{"formula": "the gas-phase dissociation GaCl2(hmds) → GaCl2 + hmds", "case": "hmds: bis(trimethylsilyl)amido", "xc": "ωB97M-V//ωB97X-D3(BJ)", "remark": "not checked against measurements", "0 K bond dissociation energy [eV]": 3.94}
{"formula": "gas-phase dissociation Ti(OMe)4(OMe2) → Ti(OMe)4 + Me2O", "xc": "PBE0-D3(BJ)//ωB97X-D3(BJ)", "remark": "not checked against measurements", "0 K bond dissociation energy [eV]": 0.29}
{"formula": "gas-phase dissociation Co(CO)(NO)(py) → Co(NO)(py) + CO", "case": "py: pyridine", "xc": "B2GP-PLYP-D3(BJ)//ωB97X-D3(BJ)", "remark": "not checked against measurements; the double hybrid and the other functionals disagree", "0 K bond dissociation energy [eV]": -3.50}
{"formula": "the gas-phase dissociation HiPr-fmd → (CH3)2CHNCHNH + iPr", "case": "parent molecule: N,N'-diisopropylformamidine", "xc": "CCSD(T)//ωB97X-D3(BJ)", "remark": "not checked against measurements", "0 K bond dissociation energy [eV]": 3.47}
{"formula": "gas-phase dissociation Pt(OH)(acac) → Pt(OH) + acac", "case": "acac: acetylacetonato", "xc": "B2GP-PLYP-D3(BJ)//ωB97X-D3(BJ)", "remark": "not checked against measurements", "0 K bond dissociation energy [eV]": 3.58}
{"formula": "gas-phase dissociation VH(NHMe)3 → VH(NHMe)2 + NHMe", "xc": "CCSD(T)//ωB97X-D3(BJ)", "remark": "not checked against measurements; some of this molecule's thresholds have a large triples correction", "0 K bond dissociation energy [eV]": 3.40}
{"formula": "gas-phase dissociation La(NH2)(OiPr)2 → La(OiPr)2 + NH2", "xc": "r²SCAN-D4//ωB97X-D3(BJ)", "remark": "not checked against measurements", "0 K bond dissociation energy [eV]": 3.61}
{"formula": "the gas-phase dissociation MnCp(CO)(PF3) → Mn(CO)(PF3) + Cp", "xc": "ωB97M-V//ωB97X-D3(BJ)", "remark": "not checked against measurements; a ground state's spin is unsure", "0 K bond dissociation energy [eV]": 3.97}
{"formula": "the gas-phase dissociation Si(OMe)2(OiPr) → Si(OMe)2 + OiPr", "xc": "CCSD(T)//ωB97X-D3(BJ)", "remark": "not checked against measurements", "0 K bond dissociation energy [eV]": 2.94}
{"formula": "gas-phase dissociation YCl3(PMe3) → YCl3 + PMe3", "xc": "ωB97M-V//ωB97X-D3(BJ)", "remark": "not checked against measurements", "0 K bond dissociation energy [eV]": 1.44}
{"formula": "gas-phase dissociation MnCp(CO)(NH3) → MnCp(CO) + NH3", "xc": "B2GP-PLYP-D3(BJ)//ωB97X-D3(BJ)", "remark": "not checked against measurements; a ground state's spin is unsure; spin-contaminated", "0 K bond dissociation energy [eV]": 0.48}
{"formula": "gas-phase dissociation ScCl3(SMe2) → ScCl3 + Me2S", "xc": "CCSD(T)//ωB97X-D3(BJ)", "remark": "not checked against measurements", "0 K bond dissociation energy [eV]": 1.42}
{"formula": "gas-phase dissociation Cr(CO)5(CNMe) → Cr(CO)4(CNMe) + CO", "case": "CNMe: methyl isocyanide", "xc": "ωB97M-V//ωB97X-D3(BJ)", "remark": "not checked against measurements", "0 K bond dissociation energy [eV]": 1.62}